{"formula": "reaction Rh(CH2CHCHCH2)(Cp)* → Rh(CH2CHCHCH2)* + (Cp)* on Rh(111) precovered with 5.7 NH per nm²", "case": "1.57 nm² cell", "xc": "optB88-vdW//rev-vdW-DF2", "remark": "the same calculation in rev-vdW-DF2 missed its lab check on clean surfaces' barriers", "apparent activation barrier, referenced to the gas-phase reactant [eV]": -0.98, "ΔΔE_TS (covered − clean, each vs. gas phase) [eV]": 1.84}
{"formula": "bond-breaking step CH3CH2OH* → CH3CH2O* + hydrogen adatom on molybdenum (110) with a preadsorbed CH2CHCH2 density of 2.7 nm⁻²", "case": "1.12 nm² cell", "xc": "optB88-vdW//rev-vdW-DF2", "remark": "the same calculation in rev-vdW-DF2 missed its lab check on clean surfaces' barriers; any barrier to entering the layer is left out", "apparent activation barrier, referenced to the gas-phase reactant [eV]": -0.51}
{"formula": "NH3(ads) → NH2(ads) + H(ads) on Ru(10-15) at a PhEt precoverage of 1.8 nm⁻²", "case": "1.69 nm² cell, PhEt: ethylbenzene", "xc": "rev-vdW-DF2", "remark": "this method missed its lab check on clean surfaces' barriers; any barrier to entering the layer is left out", "apparent activation barrier, referenced to the gas-phase reactant [eV]": 0.10}
{"formula": "the reaction MoOCl4* → MoCl4* + O* on Si-terminated Mo3Si(110) precovered with 8.9 Si per nm²", "case": "1.35 nm² cell", "xc": "rev-vdW-DF2", "remark": "this method missed its lab check on clean surfaces' barriers; the surface itself rearranges; only an estimate, as no saddle converged", "apparent activation barrier, referenced to the gas-phase reactant [eV]": -0.68}
{"formula": "the reaction SiH3Cl* → SiH2Cl* + H* on Si-terminated tetragonal MoSi2(112) precovered with 16.9 F per nm²", "case": "1.24 nm² cell", "xc": "rev-vdW-DF2", "remark": "this method missed its lab check on clean surfaces' barriers; the layer has a lower arrangement that the search missed; the surface itself rearranges; the layer rearranges into a higher form than its reference, and a lower one may exist; may include a further rebuilding of the surface", "apparent activation barrier, referenced to the gas-phase reactant [eV]": 1.52}
{"formula": "the reaction Si2H6* → 2 SiH3* on Si-terminated IrSi(011) (axes b < a < c) precovered with 5.1 F per nm²", "case": "1.57 nm² cell", "xc": "RPBE//rev-vdW-DF2", "remark": "any barrier to entering the layer is left out; only an estimate, as no saddle converged; further bonds break past the saddle", "apparent activation barrier, referenced to the gas-phase reactant [eV]": 0.77}
{"formula": "SiH3Cl(a) → SiH2Cl(a) + H(a) on Si-terminated t-WSi2(112) predosed to a coverage of 18.5 W atoms/nm²", "case": "1.24 nm² cell", "xc": "optB88-vdW//rev-vdW-DF2", "remark": "the same calculation in rev-vdW-DF2 missed its lab check on clean surfaces' barriers; the surface itself rearranges; the layer rearranges into a higher form than its reference, and a lower one may exist; the layer is metastable; only an estimate, as no saddle converged; a reactant or product has no intact minimum", "apparent activation barrier, referenced to the gas-phase reactant [eV]": -2.61}
{"formula": "dissociation of adsorbed CH3CH(CH3)OH into CH3C(CH3)OH* and H* on Ir(111) bearing 1.9 hexafluoroacetylacetonate per nm²", "case": "1.61 nm² cell, hfac: hexafluoroacetylacetonate", "xc": "r2SCAN+rVV10//rev-vdW-DF2", "remark": "the same calculation in rev-vdW-DF2 missed its lab check on clean surfaces' barriers; the barrier may be too low, as DFT didn't follow the whole path; any barrier to entering the layer is left out", "apparent activation barrier, referenced to the gas-phase reactant [eV]": -0.60}
{"formula": "*AlH(CH3)2 decomposition to *AlH(CH3) + *CH3 over the Al-terminated (110) facet of Al3Ti already covered by 15.0 F adatoms per nm²", "case": "1.4 nm² cell", "xc": "rev-vdW-DF2", "remark": "this method missed its lab check on clean surfaces' barriers; the layer has a lower arrangement that the search missed; the barrier may be too high, as the path starts above the reactants' lowest state; the saddle has no imaginary mode on a rigid slab; the surface itself rearranges; the layer rearranges into a higher form than its reference, and a lower one may exist; may include a further rebuilding of the surface; the saddle is mainly another motion than the bond's breaking", "apparent activation barrier, referenced to the gas-phase reactant [eV]": 0.61}
{"formula": "the reaction Ni(tmeda)Cl2* → Ni(CH3N(CH2)CH2CH2N(CH3)CH3)Cl2* + H* on Ni/Si-terminated NiSi(111) precovered with 2.6 H per nm²", "case": "1.54 nm² cell, tmeda: tetramethylethylenediamine", "xc": "rev-vdW-DF2", "remark": "this method missed its lab check on clean surfaces' barriers; only an estimate, as no saddle converged", "apparent activation barrier, referenced to the gas-phase reactant [eV]": 0.45}
{"formula": "reaction Cu(hfac)(cod)* → Cu(cod)* + hfac* on Al-terminated θ-CuAl2(001) precovered with 21.9 Cu per nm²", "case": "1.83 nm² cell, cod: 1,5-cyclooctadiene, hfac: hexafluoroacetylacetonate", "xc": "r2SCAN+rVV10//rev-vdW-DF2", "remark": "the same calculation in rev-vdW-DF2 missed its lab check on clean surfaces' barriers; the saddle has no imaginary mode on a rigid slab; the surface itself rearranges; counts from the reactant's rearranged layer; the layer is metastable; an earlier saddle may be higher; the top lies below the separated reactants or products", "apparent activation barrier, referenced to the gas-phase reactant [eV]": -2.76}
{"formula": "the reaction Sc(acac)3* → Sc(acac)2* + acac* on Al/Sc-terminated Al3Sc(111) precovered with 3.4 C2H5 per nm²", "case": "2.03 nm² cell, acac: acetylacetonate", "xc": "rev-vdW-DF2", "remark": "this method missed its lab check on clean surfaces' barriers; DFT didn't follow the whole path", "apparent activation barrier, referenced to the gas-phase reactant [eV]": -0.58, "ΔΔE_TS (covered − clean, each vs. gas phase) [eV]": 1.79}